Simulation summary

crystal; symmetry; case; functional; remark; work function [eV]; experiment
cobalt tungsten silicide (Co2WSi2); I4/mmm; (100)-oriented surface, 5.3 Å thin film; r2SCAN+rVV10; -; 4.9; -
Nb5Te4; I4/m; (110) surface, 21.8 Å film; HSE; -; 3.9; -
Ni2Si; P4/nmm; (100) surface, 5.1 Å film; HSE; -; 4.6; Ni2Si (Pnma): work function 4.9 eV
intermetallic SrPdAl3; -; (100) slab, ca. 13 Å thick; r²SCAN; -; 3.8; -
intermetallic Ti3Ru2Pt (101) surface; P4/mmm; 11.7 Å thin film; HISS; -; 3.6; -
titanium platinum germanide (Ti6PtGe2); P-62m; (10-10)-oriented surface, 18.6 Å thin film; GAM; -; 3.9; -
intermetallic Pt3AgCu8; -; (001) slab, ~13 Å thick ({111} of the parent cubic lattice), outermost Cu replaced by Ir; HSE; doubtful: the cells may differ in a second way, such as a distortion that only some of them made, so their differences needn't come from the stated change; 5.6; -
AgCu; R-3m; (11-20) surface, 8.3 Å film; vdW-DF-cx; -; 4.2; -
calcium iridium platinum silicide (CaIrPtSi2); P4/nmm; (100)-oriented surface, 4.1 Å thin film; r²SCAN; -; 4.1; -
intermetallic BaIr (11-20) surface; P6_3/mmc; 5.3 Å thin film; GGA-PBEsol; doubtful; 1.7; -
nickel antimonide (Ni3Sb); Pm-3m; (111)-oriented surface, 4.2 Å thin film; TM; -; 4.6; -
intermetallic Ag3Al7 (110) surface; C2/m; 11.5 Å thin film; GGA-PBEsol; -; 4.1; -